Within r2SCAN+rVV10//rev-vdW-DF2, the surface reaction cyclo[C(O)CCHCHCHCH](ads) → cyclo[C(O)CCCHCHCH](ads) + H(ads) on Ir(100) (remark: the same calculation in rev-vdW-DF2 missed its lab check) is found to have a forward barrier Ea,fwd, referenced to the adsorbed reactant of 0.61 eV. Within rev-vdW-DF2, BH2OC(CH3)(CHC(CH3)(O))(a) → BHOC(CH3)(CHC(CH3)(O))(a) + H(a) on molybdenum(110) (remark: this method missed its lab check; a lower, chelated state may have been missed) is found to have a forward barrier Ea,fwd, referenced to the adsorbed reactant of 0.35 eV. Within RPBE//rev-vdW-DF2, the reaction Ru(dmpd)2* → Ru(CH3C(CH)CHC(CH2)CH3)(dmpd)* + H* on Ru(0001) precovered with 7.5 CO per nm² (1.59 nm² cell, dmpd: 2,4-dimethylpentadienyl) (remark: the reactant is unbound in this method, so this means little) is found to have a forward barrier Ea,fwd, referenced to the adsorbed reactant of 0.98 eV. the reaction cyclo[CH(O)CHCHCHCH]* → (Cp)* + O* on Rh(100) was studied in RPBE//rev-vdW-DF2, where its forward barrier Ea,fwd, referenced to the adsorbed reactant equals 0.75 eV.